{"formula": "Y4Mg3Pt2", "sg": "P2/m", "xc": "r2SCAN meta-GGA", "theoretical E_g (with SOC) [eV]": 0.00}
{"formula": "CaHfSe3", "sg": "P63/mmc", "xc": "r2SCAN+rVV10", "E_form [eV per atom]": -1.50}
{"formula": "trirutile iron(III) tellurate", "xc": "r2SCAN+U shifted to the HSE06 gap", "ordinary refractive index at 589 nm": 2.21, "n_c(589 nm)": 2.34}
{"formula": "Sr2Zn4Sn3Bi", "sg": "P-4m2", "xc": "r2SCAN meta-GGA", "unscreened Drude plasma energy [eV]": 4.60, "unscreened plasma energy (minimum over polarisation directions) [eV]": 1.30, "lowest plasmon energy ħω_pl [eV]": 12.02, "solar energy absorption of an opaque layer [%]": 42, "luminous transmittance of a 10 nm thick film [%]": 16, "spectral width of the indefinite-permittivity range [eV]": 0.40}
{"formula": "NaCuSnCl6", "sg": "P-31c", "xc": "r2SCAN+rVV10", "Cu 3d PDOS per atom integrated over occupied states": 9.8, "occupied Cu 3d band center relative to the valence band maximum [eV]": -0.55, "Sn 5s PDOS per atom integrated over occupied states": 0.9, "occupied Sn 5s band center relative to the valence band maximum [eV]": -8.71, "Sn 5p PDOS per atom integrated over occupied states": 1.7, "Cl 3p PDOS per atom integrated over occupied states": 5.5}
{"formula": "Nd2Bi", "sg": "I4/mmm", "xc": "r2SCAN+rVV10", "remark": "metallic, and in good metals electrons carry most of the heat", "K/G": 1.78, "v_l [km s⁻¹]": 3.43, "shear-wave speed c_s [km s⁻¹]": 1.94, "Debye sound velocity v_D [km s⁻¹]": 2.16, "T_D [K]": 203, "glass limit of κ_lat [W/m·K]": 0.41}
{"formula": "C10H24Cl4CuN4S2", "sg": "P-1", "xc": "r2SCAN+rVV10", "E_above_hull [meV atom⁻¹]": 144, "cohesive energy [eV per atom]": 4.03, "density [g/cm³]": 1.71}
{"formula": "Ga2TeSeS", "sg": "Cc", "xc": "r2SCAN+rVV10", "electron effective mass at 7° from the normal to the ab plane [m_e]": 0.21, "electron effective mass along b [m_e]": 0.25, "electron mass 7° off the a-axis [m_e]": 0.30}
{"formula": "Li4Y3BiSe8", "sg": "R-3m", "xc": "r2SCAN meta-GGA", "zz component of the Y electric-field-gradient tensor in its principal axis system [×10²¹ V/m²]": -0.54, "electric field gradient asymmetry η at the yttrium nucleus": 0.09, "zz component of the Bi electric-field-gradient tensor in its principal axis system [×10²¹ V/m²]": -3.62, "electric field gradient asymmetry η at the bismuth nucleus": 0.00, "magnitude of the Bi quadrupole coupling constant [MHz]": 36.9, "maximum bismuth nuclear quadrupole resonance (NQR) frequency [MHz]": 6.15}
{"formula": "IrIn2", "sg": "Fddd", "xc": "r2SCAN meta-GGA", "average QTAIM atomic volume of Ir [Å³]": 21.4, "average QTAIM atomic volume of In [Å³]": 19.2}
{"formula": "HfCoCuSn", "sg": "F-43m", "xc": "r2SCAN meta-GGA", "modulus of rigidity (G) [GPa]": 48.3, "elastic modulus [GPa]": 131, "ν": 0.36, "density [g/cm³]": 11.3, "bulk modulus B [GPa]": 151, "universal anisotropy factor A_U": 2.4}
{"formula": "Sc2Ir5AlB2", "sg": "P4/mbm", "xc": "r2SCAN meta-GGA", "zz component of the Sc electric-field-gradient tensor in its principal axis system [×10²¹ V/m²]": -1.16, "electric field gradient asymmetry η at the scandium nucleus": 0.71, "magnitude of the Sc quadrupole coupling constant [MHz]": 6.19, "maximum scandium nuclear quadrupole resonance (NQR) frequency [MHz]": 1.26, "zz component of the Al electric-field-gradient tensor in its principal axis system [×10²¹ V/m²]": 1.27, "electric field gradient asymmetry η at the aluminum nucleus": 0.00}